crystal & space group & system & method & remark & result \\
\hline
AgAsSeS & R3m & - & PBEsol & - & formation energy -0.09 eV/atom \\
rhombohedral N7 Ru3 Ti2 Zr2 & R3m & -1.5% biaxial strain in the (0001) plane & PBEsol & - & density of states within about 0.4 eV of the Fermi level 0.400 states/eV per atom; energy relative to the unstrained cell 7.321 meV/atom; mean in-plane stress, positive in tension -7.164 GPa \\
monoclinic As1 Au1 Cu1 K4 P1 & Cm & - & N12 & - & volume 27.4 Å³/atom \\
SnAg3Au3In5 & P3m1 & - & PET-OMat-S (machine-learned potential) & without LO-TO splitting & highest zone-center phonon 174 cm-1 \\
trigonal Mo2 Se8 Sn1 & P-3m1 & - & rVV10 & - & elastic constant C33 30.82 GPa; elastic constant C44 8.68 GPa; Poisson's ratio (Hill average) 0.422 \\
monoclinic cobalt phosphoselenide & P2$_{1}$/c & - & r2SCAN & doubtful: the gap is so narrow that the bands may be inverted & hole mass (harmonic mean over directions) 0.349 m_e \\
trigonal Al3 Ni1 Ti1 & P3m1 & on the lattice of TiAgAl3 & r2SCAN & - & reflectance at 589 nm 41.90 %; refractive index at 589 nm 2.997; extinction coefficient at 589 nm 2.158; refractive index at 193 nm 0.962; extinction coefficient at 193 nm 2.489 \\
monoclinic Se8 Sn3 Ta1 & P2/m & - & rev-vdW-DF2 & - & calculated band gap 0.00 eV \\